Simulation summary

When the reaction Ir(CH2CHCHCH2)(Cp)* + O* → Ir(cyclo[CCHCHCHCH])(CH2CHCHCH2)* + OH* on Ir(100) is calculated with optB88-vdW//rev-vdW-DF2 (remark: the same calculation in rev-vdW-DF2 missed its lab check), the E<sub>act</sub> vs. separately adsorbed reactants is 0.17 eV. We ran rev-vdW-DF2 on the surface step SiH<sub>4</sub>* + Cl* → SiH<sub>3</sub>* + HCl* on an Mo(321) slab carrying 7.2 preadsorbed Cl atoms per nm² (1.11 nm² of surface per periodic cell) (remark: this method missed its lab check on clean surfaces' barriers; an adsorbed state may be short-lived; it may split as it lands; the barrier may be far too high, as the path may not begin at the reactant's lowest pose; the layer rearranges into a higher form than its reference, and a lower one may exist; the path's real top is probably higher; a lower path, on which other bonds change too, may exist; only an estimate, as no saddle converged) and found that its E<sub>act</sub> vs. separately adsorbed reactants is 3.03 eV. When the reaction Ru(hfac)2(CO)2* + H* → Ru(hfac)(CO)2* + Hhfac* on Ru(0001) precovered with 5.0 H per nm² (1.59 nm² cell, Hhfac: hexafluoroacetylacetone (enol), hfac: hexafluoroacetylacetonate) is calculated with RPBE//rev-vdW-DF2 (remark: the layer rearranges into a higher form than its reference, and a lower one may exist; the search may have missed a lower arrangement of the layer; DFT didn't follow the whole path), the E<sub>act</sub> vs. separately adsorbed reactants is 0.29 eV. We ran rev-vdW-DF2 on the surface reaction CH<sub>2</sub>CH(O)CCH(ads) + O(ads) → CHCCH(CH)O(ads) + OH(ads) on Rh(100) (remark: this method missed its lab check) and found that its E<sub>act</sub> vs. separately adsorbed reactants is 1.06 eV. When the Ni(CH<sub>2</sub>CHCH<sub>2</sub>)<sub>2</sub>* + H* -> Ni(CH<sub>2</sub>CHCH<sub>2</sub>)* + CH<sub>3</sub>CHCH<sub>2</sub>* step on the Al-terminated NiAl(100) slab is calculated with optB88-vdW//rev-vdW-DF2 (remark: the same calculation in rev-vdW-DF2 missed its lab check; only an estimate, as no saddle converged), the E<sub>act</sub> vs. separately adsorbed reactants is 1.04 eV.